Simulation summary

crystal	theory	remark	total thermal conductivity κ_tot at 100 K [W/(m K)]	total thermal conductivity κ_tot at 150 K [W/(m K)]	total thermal conductivity κ_tot at 200 K [W/(m K)]	total thermal conductivity κ_tot at 250 K [W/(m K)]	total thermal conductivity κ_tot at 400 K [W/(m K)]	total thermal conductivity κ_tot at 500 K [W/(m K)]
Zr77P23 glass	r²SCAN	a learned potential made the glass; this method failed its lab check	1.73	2.43	3.11	3.78	5.79	7.16